DFT results

| Compound | Space group | Case | Theory | Remark | Result |
|---|---|---|---|---|---|
| Ti2CuZnSi4 | P-4m2 | Ti-site Ta, with 25% tantalum | PBEsol | - | electronic DOS in a window of about ±0.4 eV centered on the Fermi energy 0.233 states/eV per atom |
| YPtCd | I4mm | - | PBEsol | - | electronic DOS in a window of about ±0.4 eV centered on the Fermi energy 0.377 states/eV per atom |
| HgSiN2 | R3m | neutral vacancy on the Hg sublattice, 28-site supercell | PBE | doubtful | electronic DOS in a window of about ±0.4 eV centered on the Fermi energy 0.266 states/eV per atom |
| TaNbW2S8 | - | S-site I (next to 1 Nb, 1 Ta and 1 W) in a sheet, substitution level 1/24 | r2SCAN+SOC | - | electronic DOS in a window of about ±0.4 eV centered on the Fermi energy 0.342 states/eV per atom |
| RuCoPtNi | P4mm | - | PBE | - | electronic DOS in a window of about ±0.4 eV centered on the Fermi energy 1.304 states/eV per atom; spin polarization near EF -13.60 %; largest atomic spin magnetic moment 1.147 μB |
| Cu3NF3 | Pm-3m | - | WC | doubtful: the average over energy may be far from the value at the Fermi level itself, and can even change the other way | electronic DOS in a window of about ±0.4 eV centered on the Fermi energy 0.598 states/eV per atom |
| Ti2TaNi2Al11 | P4mm | - | PBE | - | electronic DOS in a window of about ±0.4 eV centered on the Fermi energy 0.386 states/eV per atom |
| Ba2MnCoO6 | P-3m1 | - | LAK | - | electronic DOS in a window of about ±0.4 eV centered on the Fermi energy 0.362 states/eV per atom; spin polarization near EF -77.72 %; largest atomic spin magnetic moment 2.761 μB |
| PtCu5 | P-3m1 | - | PBEsol | - | electronic DOS in a window of about ±0.4 eV centered on the Fermi energy 0.328 states/eV per atom |
| Cd6SnSb | P4/mmm | Al substituting for Sn, 1 in 4 | revPBE | doubtful | electronic DOS in a window of about ±0.4 eV centered on the Fermi energy 0.335 states/eV per atom |
| AuIn4 | Ccce | - | WC | - | electronic DOS in a window of about ±0.4 eV centered on the Fermi energy 0.411 states/eV per atom |
| Ti7WC4 | R3m | neutral C interstitial, 24-atom cell | PBE | - | electronic DOS in a window of about ±0.4 eV centered on the Fermi energy 0.513 states/eV per atom |